Simulation summary

With optB86b-vdW, we obtain for tetragonal yttrium scandium indium nitride Y2ScInN4 (P4/mmm) (biaxially strained by +1.5% in the (001) plane) an E_strain of 6.231 meV/atom and an average of the two in-plane principal stresses (tension taken as positive) of 4.969 GPa. Calculations on orthorhombic SrCaMgAsP (Cmc2_1) with DFT (LDA) yield an effective mass of electrons of 0.31 m_e. With HSEsol, we obtain for orthorhombic radium aluminum indium telluride RaAlInTe4 (I222) (uniaxial strain ∥ [100]: +1.2%) a computed direct band gap of 2.172 eV. Calculations on orthorhombic TiMoGe2Si2 (Amm2) with DFT-r2SCAN (remark: without LO-TO splitting) yield a highest Γ-point phonon frequency of 338 cm⁻¹.